{"formula": "monoclinic C₃Ti₄", "sg": "C2/m", "xc": "r²SCAN", "volume per atom [Å³/atom]": 12}
{"formula": "InSn2ICl4", "sg": "I4/mcm", "xc": "r²SCAN", "volume per atom [Å³/atom]": 34}